DFT results

compound & symmetry & theory & remark & result & lab value \\
\hline
gahnite (zinc aluminate) & - & r²SCAN & - & highest vibrational frequency at Γ including longitudinal-transverse optical splitting 830 cm-1 & - \\
rock-salt SrO & Fm-3m & r2SCAN+D4 & - & highest vibrational frequency at Γ including longitudinal-transverse optical splitting 473 cm-1; zone-centre longitudinal optic mode frequency 473 cm-1 & zone-centre LO phonon 472 cm⁻¹ \\
cubic cadmium(II) oxide & Fm$\bar{3}$m & optB86b-vdW & the same as without the splitting, since it is a metal in optB86b-vdW & highest vibrational frequency at Γ including longitudinal-transverse optical splitting 254 cm-1 & zone-centre LO phonon 527 cm⁻¹ (cubic) \\
monoclinic Ba$_2$CuO$_6$Te & C2/m & GGA-PBEsol & - & highest vibrational frequency at Γ including longitudinal-transverse optical splitting 656 cm-1 & - \\